We ran HSE06 on r²SCAN geometries on a metal with a share of the trapped electrons at an O vacancy (charge 0) in amorphous InGaZnO4 (cooled at 3 K/ps) (remark: such values missed their lab check; a learned potential made the glass) and found that its ⁷¹Ga nuclear quadrupole coupling constant C_Q (mean absolute value, 19 sites with Ga in that position) is 22.8 MHz, its min abs(C_Q) of ⁷¹Ga for 19 sites with Ga as that atom is 11.6 MHz, its max abs(C_Q) of ⁷¹Ga for 19 sites with Ga as that atom is 49.6 MHz and its 1σ scatter in the magnitude of C_Q(⁷¹Ga) over 19 sites occupied by Ga is 9.0 MHz.
We ran DFT (r2SCAN) on the metal atom (of those within 4 Å) whose 1s level changes most at an O vacancy (charge +2) in amorphous In-Ga-Zn oxide (In:Ga:Zn = 2:1:1) (remark: such values missed their lab check; a learned potential made the glass; some sites include a lasting rearrangement of the glass) and found that its ⁷¹Ga nuclear quadrupole coupling constant C_Q (mean absolute value, 4 sites with Ga in that position) is 26.9 MHz, its min abs(C_Q) of ⁷¹Ga for 4 sites with Ga as that atom is 12.1 MHz, its max abs(C_Q) of ⁷¹Ga for 4 sites with Ga as that atom is 39.6 MHz and its 1σ scatter in the magnitude of C_Q(⁷¹Ga) over 4 sites occupied by Ga is 14.1 MHz.
We ran DFT (r2SCAN) on a metal with a share of the trapped electrons at interstitial H (charge -1; with two electrons trapped on metals) in amorphous oxide of Ga and Zn in the atomic ratio 5:1 (remark: such values missed their lab check; a learned potential made the glass; some sites may ionize in a larger cell; some sites include a lasting rearrangement of the glass; most sites are probably less stable than at charge +1) and found that its ⁷¹Ga nuclear quadrupole coupling constant C_Q (mean absolute value, 12 sites with Ga in that position) is 28.8 MHz, its min abs(C_Q) of ⁷¹Ga for 12 sites with Ga as that atom is 18.3 MHz, its max abs(C_Q) of ⁷¹Ga for 12 sites with Ga as that atom is 38.2 MHz and its 1σ scatter in the magnitude of C_Q(⁷¹Ga) over 12 sites occupied by Ga is 5.7 MHz.
We ran HSE06 on r²SCAN geometries on the nearest metal to an H on metal at an O vacancy holding one H (charge +1) in amorphous Ga₂O₃ (a-Ga₂O₃) (remark: such values missed their lab check; a learned potential made the glass; some sites include a lasting rearrangement of the glass) and found that its ⁷¹Ga nuclear quadrupole coupling constant C_Q (mean absolute value, 12 sites with Ga in that position) is 20.3 MHz, its min abs(C_Q) of ⁷¹Ga for 12 sites with Ga as that atom is 7.1 MHz, its max abs(C_Q) of ⁷¹Ga for 12 sites with Ga as that atom is 31.2 MHz, its 1σ scatter in the magnitude of C_Q(⁷¹Ga) over 12 sites occupied by Ga is 7.3 MHz, its size of the quadrupole coupling C_Q of ⁷¹Ga (mean over the 5 sites where it's bonded to 3 O and 1 H) is 21.8 MHz and its size of the quadrupole coupling C_Q of ⁷¹Ga (mean over the 7 sites where it's bonded to 4 O and 1 H) is 19.2 MHz.
When the nearest metal to an H on metal at an O vacancy holding one H (charge +1) in amorphous In-Ga oxide (In:Ga = 3:1) is calculated with LAK on r²SCAN geometries (remark: such values missed their lab check; a learned potential made the glass), the ⁷¹Ga nuclear quadrupole coupling constant C_Q (mean absolute value, 7 sites with Ga in that position) is 15.0 MHz, the min abs(C_Q) of ⁷¹Ga for 7 sites with Ga as that atom is 7.7 MHz, the max abs(C_Q) of ⁷¹Ga for 7 sites with Ga as that atom is 21.7 MHz and the 1σ scatter in the magnitude of C_Q(⁷¹Ga) over 7 sites occupied by Ga is 5.1 MHz.
When the metal atom (of those within 4 Å) whose 1s level changes most at an O vacancy (charge +2) in amorphous phase of In-Ga-Zn-O with 1:1:2 cation stoichiometry is calculated with LAK on r²SCAN geometries (remark: such values missed their lab check; a learned potential made the glass; some sites aren't minima in HSE06; most sites include a lasting rearrangement of the glass), the ⁷¹Ga nuclear quadrupole coupling constant C_Q (mean absolute value, 4 sites with Ga in that position) is 37.7 MHz, the min abs(C_Q) of ⁷¹Ga for 4 sites with Ga as that atom is 24.9 MHz, the max abs(C_Q) of ⁷¹Ga for 4 sites with Ga as that atom is 62.0 MHz and the 1σ scatter in the magnitude of C_Q(⁷¹Ga) over 4 sites occupied by Ga is 17.0 MHz.
When the nearest metal to an H on metal at interstitial H (charge -1) in amorphous In-Ga-Zn oxide (In:Ga:Zn = 1:3:6) is calculated with LAK on r²SCAN geometries (remark: such values missed their lab check; a learned potential made the glass; some sites include a lasting rearrangement of the glass; most sites probably have a lower form), the max abs(C_Q) of ⁷¹Ga for 7 sites with Ga as that atom is 23.5 MHz and the 1σ scatter in the magnitude of C_Q(⁷¹Ga) over 7 sites occupied by Ga is 3.8 MHz.
We ran HSE06 on r²SCAN geometries on the metal atom (of those within 4 Å) whose 1s level changes most at interstitial H (charge +1) in amorphous phase of In-Ga-Zn-O with 1:2:1 cation stoichiometry (remark: such values missed their lab check; a learned potential made the glass; some sites include a lasting rearrangement of the glass) and found that its max abs(C_Q) of ⁷¹Ga for 5 sites with Ga as that atom is 23.6 MHz and its 1σ scatter in the magnitude of C_Q(⁷¹Ga) over 5 sites occupied by Ga is 4.6 MHz.
When the nearest metal to an H on metal at interstitial H (charge -1) in amorphous oxide of In and Ga in the atomic ratio 1:1 is calculated with DFT (r2SCAN) (remark: such values missed their lab check; a learned potential made the glass; some sites include a lasting rearrangement of the glass; most sites probably have a lower form), the ⁷¹Ga nuclear quadrupole coupling constant C_Q (mean absolute value, 10 sites with Ga in that position) is 18.6 MHz, the min abs(C_Q) of ⁷¹Ga for 10 sites with Ga as that atom is 10.3 MHz, the max abs(C_Q) of ⁷¹Ga for 10 sites with Ga as that atom is 24.8 MHz, the 1σ scatter in the magnitude of C_Q(⁷¹Ga) over 10 sites occupied by Ga is 4.7 MHz, the size of the quadrupole coupling C_Q of ⁷¹Ga (mean over the 4 sites where it's bonded to 3 O and 1 H) is 18.4 MHz and the size of the quadrupole coupling C_Q of ⁷¹Ga (mean over the 5 sites where it's bonded to 4 O and 1 H) is 18.9 MHz.
When the nearest metal to an H on metal at an O vacancy holding one H (charge +1) in amorphous phase of In-Ga-Zn-O with 3:1:1 cation stoichiometry is calculated with HSE06 on r²SCAN geometries (remark: such values missed their lab check; a learned potential made the glass), the ⁷¹Ga nuclear quadrupole coupling constant C_Q (mean absolute value, 4 sites with Ga in that position) is 11.3 MHz, the min abs(C_Q) of ⁷¹Ga for 4 sites with Ga as that atom is 6.8 MHz, the max abs(C_Q) of ⁷¹Ga for 4 sites with Ga as that atom is 14.2 MHz and the 1σ scatter in the magnitude of C_Q(⁷¹Ga) over 4 sites occupied by Ga is 3.3 MHz.